Simulation summary

[r2SCAN+rVV10] anti-aligned SnSe2 bilayer with a lateral offset midway between those of AbC AcB and AbC BaC stacking, sites labeled bottom to top, uppercase for anions, carriers induced equally by top and bottom gates, Fermi-Dirac occupations at 300 K, frozen geometry (remark: not checked against measurements): electronic free energy relative to AbC AcB stacking with 3×10¹³ electrons per cm² = 17.28 meV per unit cell